| Compound | System | Functional | Remark | Energy difference ΔE relative to the bulk tetragonal rutile (P42/mnm) phase [meV per cation] | Energy of the parent bulk crystal relative to bulk rutile (P42/mnm) [meV per cation] |
|---|---|---|---|---|---|
| 5-cation-layer free-standing (100) slab of α-PbO₂-structured TiO₂ (Pbcn) | pristine surface, indexed using lattice parameters 4.5, 5.5 and 4.9 Å | PBEsol on r²SCAN+rVV10 geometries | not checked against measurements; these methods wrongly put other TiO2 phases below rutile | 412.0 | -23.0 |